Formula  Space group  System  Theory  Remark  Result
hafnon (HfSiO4)  -  complex of Y on the Hf site and a H interstitial, charge +1, spin 1/2, about C1 symmetry, nucleus: O with 1 Si at 1.60 Å and 2 Hf at 2.12 to 2.26 Å, 2.63 Å from the atom with the most spin  r2SCAN on HSE06 geometries  the sign means little, as η is near 1  ¹⁷O CQ -1.99 MHz
ZrHfO4  Pc  complex of Ga on the Hf site and Ga on the Hf site, polar orthorhombic phase, Hf and Zr in alternate (001) planes, charge -1, spin 1/2, about C1 symmetry, nucleus: O with 1 Hf at 2.04 Å, 1 Ga at 2.16 Å, 1 Zr at 2.16 Å and 1 O at 2.27 Å, 2.27 Å from the atom with the most spin  r2SCAN on HSE06 geometries  this charge is never the stable one  ¹⁷O CQ -3.61 MHz; spin-up minus spin-down electron count in the atom's Voronoi cell 0.276 electrons
m-HfO2  -  complex of Nb on the Hf site and an O vacancy, charge +2, spin 1/2, on the O site with 3 Hf at a mean 2.08 Å, about C1 symmetry, nucleus: O with 1 Nb at 1.97 Å and 2 Hf at 2.12 to 2.17 Å, 1.97 Å from the atom with the most spin  r2SCAN on HSE06 geometries  -  ¹⁷O CQ -2.04 MHz; spin-up minus spin-down electron count in the atom's Voronoi cell 0.057 electrons
alpha-Al2O3  R-3c  Ag on Al's site, charge +1, spin 1/2, about C1 symmetry, nucleus: O with 4 Al at 1.84 to 2.01 Å, 4.22 Å from the atom with the most spin  r2SCAN on HSE06 geometries  -  ¹⁷O CQ 2.05 MHz; spin-up minus spin-down electron count in the atom's Voronoi cell 0.021 electrons
monoclinic Ga2O3  -  complex of In on the Ga site and an O vacancy, charge +1, spin 1/2, on the Ga site with 4 O at a mean 1.84 Å and the O site with 3 Ga at a mean 1.91 Å, about Cs symmetry, nucleus: O with 4 Ga at 1.92 to 2.08 Å, 3.99 Å from the atom with the most spin  HSE06  this charge is never the stable one; the sign means little, as η is near 1  ¹⁷O CQ -2.45 MHz; η 0.90
bixbyite In2O3  Ia-3  Pd on the In site, charge 0, spin 1/2, on the In site with 6 O at a mean 2.18 Å, about Ci symmetry, nucleus: O with 3 In at 2.11 to 2.18 Å and 1 Pd at 2.27 Å, 2.27 Å from the atom with the most spin, mean of 2 alike  r2SCAN on HSE06 geometries  -  ¹⁷O CQ 1.49 MHz; spin-up minus spin-down electron count in the atom's Voronoi cell 0.141 electrons
monoclinic ZrO2  P21/c  C on O's site next to Cl on O's site, charge -2, spin 1/2, on the O site with 4 Zr at a mean 2.21 Å and the O site with 3 Zr at a mean 2.09 Å, about C1 symmetry, nucleus: O with 4 Zr at 2.15 to 2.28 Å, 3.75 Å from the atom with the most spin  PBEsol on HSE06 geometries  the sign means little, as η is near 1  ¹⁷O CQ -0.38 MHz
α-quartz SiO2  P3221  complex of Ga on the Si site and a Li interstitial, charge -1, spin 1/2, about C1 symmetry, nucleus: O with 1 Si at 1.57 Å and 1 Ga at 1.88 Å, 1.88 Å from the atom with the most spin  DD-PBE0 on HSE06 geometries  this charge is never the stable one; the sign means little, as η is near 1  ¹⁷O CQ -3.15 MHz
MgO  Fm-3m  complex of B on the Mg site and Ti on the Mg site, charge +1, spin 1, about C1 symmetry, nucleus: O with 5 Mg at 2.05 to 2.13 Å and 1 Ti at 2.20 Å, 2.2 Å from the atom with the most spin  r2SCAN on HSE06 geometries  -  ¹⁷O CQ -0.44 MHz; spin-up minus spin-down electron count in the atom's Voronoi cell 0.048 electrons